Computed values

Task: estimate the PET-OMat-S+D3(BJ) (machine-learned potential) result for the potassium silver antimonide K2AgSb in Cmcm, No. 63 (-2.25% uniaxial strain along [100]).
Answer: strain-induced change in total energy 2.092 meV per atom and tension-positive uniaxial stress -0.928 GPa

Task: estimate the SCAN result for Ga2Sb in P63/mmc (+1.2% uniaxial strain along [0001]) (remark: doubtful).
Answer: strain-induced change in total energy 1.636 meV per atom

Task: estimate the MS0 result for beta-beryllium oxide (+1% uniaxial strain along [110]).
Answer: strain-induced change in total energy 0.717 meV per atom and tension-positive uniaxial stress 3.630 GPa

Task: estimate the DFT (LDA) result for the barium strontium lead selenide Ba2SrPbSe4 in P2/m, No. 10 (+0.75% biaxial strain in the (001) plane).
Answer: strain-induced change in total energy 0.739 meV per atom and mean in-plane stress (negative in compression) 0.496 GPa

Task: estimate the rev-vdW-DF2 result for Rb4HCl2Br in P2/m (+1% uniaxial strain along [100]).
Answer: strain-induced change in total energy 0.178 meV per atom and tension-positive uniaxial stress 0.159 GPa

Q: What does DFT-PBEsol give for zinc-blende aluminum antimonide (+1% uniaxial strain along [110])?
A: The strain-induced change in total energy is 0.690 meV per atom and the tension-positive uniaxial stress is 0.763 GPa.

Task: estimate the PET-OMat-S (machine-learned potential) result for zircon-type LuPO4 in I41/amd (-1.5% uniaxial strain along [001]).
Answer: strain-induced change in total energy 2.504 meV per atom and tension-positive uniaxial stress -4.732 GPa

Q: What does PET-MAD-S 1.6 (machine-learned potential) give for KNaMg2Si4O10F2 in C2/m (-1.5% uniaxial strain along [100])?
A: The strain-induced change in total energy is 1.697 meV per atom and the tension-positive uniaxial stress is -3.019 GPa.

Q: What does MACE-MPA-0 (machine-learned potential) give for ZnGaAlS2O2 in C2, No. 5 (+2% biaxial strain in the (001) plane)?
A: The strain-induced change in total energy is 5.856 meV per atom and the mean in-plane stress (negative in compression) is 2.642 GPa.

Q: What does DFT-r2SCAN give for the rubidium indium thallium selenide RbIn2TlSe4 in P-6m2, No. 187 (+1% biaxial strain in the (10-10) plane)?
A: The strain-induced change in total energy is 1.235 meV per atom and the mean in-plane stress (negative in compression) is 0.701 GPa.

Task: estimate the DFT-PBEsol result for Cu2HgTiSSe3 in Cm (+4.5% shear strain between [001] and [010]).
Answer: strain-induced change in total energy 1.739 meV per atom and τ_shear 0.575 GPa

Q: What does DFT-PBEsol give for MgCdSnS3 in P3m1 (+1% biaxial strain in the (11-20) plane, other dimensions held)?
A: The strain-induced change in total energy is 2.108 meV per atom and the mean in-plane stress (negative in compression) is 1.620 GPa.